Calculated properties

amorphous In-Ga-Zn oxide (In:Ga:Zn = 5:1:6), O atom (neighbours Zn at 1.98 Å (which has 4 O), In at 2.10 Å (6 O), In at 2.15 Å (6 O), In at 2.28 Å (6 O)), defect-free, quenched sample 3 by r2SCAN ΔSCF (remark: not checked against measurements; a learned potential made the glass) => O 1s BE shift vs. mean O BE of the defect-free film -0.21 eV